First-principles data

r²SCAN+rVV10 gives one H2O molecule in La2Si2O7 glass (at one cell's bottleneck, in a ring of 2 La, 3 Si and 5 O atoms, centred 1.29 Å from the nearest atom of the undisturbed glass, closest contact H to O 1.82 Å, at the transition state) (remark: a learned potential made the glass; bonds of the glass change; for the intact gas, which may also react with the glass; a lower path may be missing) a net Bader charge on the molecule of -0.05 e, a r_max (longest bond in the molecule) of 0.988 angstrom, a maximum atomic displacement of the glass of 1.35 angstrom and a glass-network distortion energy ΔE_dist of 0.96 eV.
r²SCAN+rVV10 predicts that one HF molecule in amorphous SiO_x network with stoichiometry x = 1.5 (represented by Si44O66) (at one cell's bottleneck, in a ring of 7 Si and 7 O atoms, centred 2.33 Å from the nearest atom of the undisturbed glass, closest contact H to O 1.53 Å, at the transition state) (remark: the glass is a bond-switching model) has a net Bader charge on the molecule of -0.06 e, a bond distance within the molecule of 0.955 angstrom, a maximum atomic displacement of the glass of 0.26 angstrom and a glass-network distortion energy ΔE_dist of 0.25 eV.
r²SCAN+rVV10 predicts that one NO molecule in amorphous SiBCN with 8 at.% H (Si28B24N54C8H10 model) (at one cell's lowest site, centred 2.62 Å from the nearest atom of the undisturbed glass, closest contact O to H 2.24 Å, at rest) (remark: the glass is a bond-switching model; the search can miss sites where the gas takes an electron or reacts; for the intact gas, which may also react with the glass; a structure isn't fully relaxed; another electronic state may be lower) has a net Bader charge on the molecule of -0.28 e, an on-molecule spin as a fraction of the free-molecule spin (S/S_free) of 1.23, a bond distance within the molecule of 1.197 angstrom, a maximum atomic displacement of the glass of 0.15 angstrom and a glass-network distortion energy ΔE_dist of 0.09 eV.
r²SCAN+rVV10 predicts that one N2 molecule in GeO2 glass (at one cell's lowest site, centred 3.22 Å from the nearest atom of the undisturbed glass, closest contact N to O 3.02 Å, at rest) (remark: a learned potential made the glass) has a net Bader charge on the molecule of -0.01 e, a bond distance within the molecule of 1.112 angstrom, a maximum atomic displacement of the glass of 0.05 angstrom and a glass-network distortion energy ΔE_dist of 0.01 eV.
r²SCAN+rVV10 predicts that one H2O molecule in ZrSiO4 glass (at one cell's bottleneck, in a ring of 1 Zr, 6 Si and 7 O atoms, centred 1.88 Å from the nearest atom of the undisturbed glass, closest contact H to O 1.92 Å, at the transition state) (remark: a learned potential made the glass; for the intact gas, which may also react with the glass; a lower path may be missing) has a net Bader charge on the molecule of 0.00 e, a r_max (longest bond in the molecule) of 0.981 angstrom, a maximum atomic displacement of the glass of 0.81 angstrom and a glass-network distortion energy ΔE_dist of 0.88 eV.
r²SCAN+rVV10 predicts that one H2O molecule in As2Se3 glass (at one cell's lowest site, centred 3.02 Å from the nearest atom of the undisturbed glass, closest contact H to Se 2.50 Å, at rest) (remark: a learned potential made the glass) has a net Bader charge on the molecule of -0.04 e, a r_max (longest bond in the molecule) of 0.977 angstrom, a maximum atomic displacement of the glass of 0.59 angstrom and a glass-network distortion energy ΔE_dist of 0.06 eV.
r²SCAN+rVV10 predicts that one triplet O2 molecule in amorphous MgAl2O4 (at one cell's bottleneck, in a ring of 5 Al and 5 O atoms, centred 1.21 Å from the nearest atom of the undisturbed glass, closest contact O to Al 2.15 Å, at the transition state) (remark: a learned potential made the glass; bonds of the glass change; the search can miss sites where the gas takes an electron or reacts; for the intact gas, which may also react with the glass; the gas is partly an ion, which semilocal DFT favours; a lower path may be missing) has a net Bader charge on the molecule of -0.39 e, an on-molecule spin as a fraction of the free-molecule spin (S/S_free) of 0.83, a bond distance within the molecule of 1.279 angstrom, a maximum atomic displacement of the glass of 1.35 angstrom, a glass-network distortion energy ΔE_dist of 1.87 eV and a residual strain energy after gas removal of 1.25 eV.
r²SCAN+rVV10 predicts that one H2 molecule in amorphous Na2Si2O5 (at one cell's lowest site, centred 2.38 Å from the nearest atom of the undisturbed glass, closest contact H to O 2.15 Å, at rest) (remark: a learned potential made the glass) has a net Bader charge on the molecule of -0.02 e, a bond distance within the molecule of 0.759 angstrom, a maximum atomic displacement of the glass of 0.18 angstrom and a glass-network distortion energy ΔE_dist of 0.02 eV.
r²SCAN+rVV10 gives one Cl2 molecule in GeSe2 glass (at one cell's lowest site, centred 3.14 Å from the nearest atom of the undisturbed glass, closest contact Cl to Se 2.93 Å, at rest) (remark: a learned potential made the glass; for the intact gas, which may also react with the glass) a net Bader charge on the molecule of -0.29 e, a bond distance within the molecule of 2.113 angstrom, a maximum atomic displacement of the glass of 0.39 angstrom and a glass-network distortion energy ΔE_dist of 0.10 eV.
r²SCAN+rVV10 predicts that one CO2 molecule in amorphous TiSi2O6 (at one cell's bottleneck, in a ring of 2 Ti, 4 Si and 6 O atoms, centred 2.3 Å from the nearest atom of the undisturbed glass, closest contact C to O 2.51 Å, at the transition state) (remark: a learned potential made the glass; bonds of the glass change; for the intact gas, which may also react with the glass) has a net Bader charge on the molecule of -0.05 e, a r_max (longest bond in the molecule) of 1.173 angstrom, a maximum atomic displacement of the glass of 0.84 angstrom and a glass-network distortion energy ΔE_dist of 0.46 eV.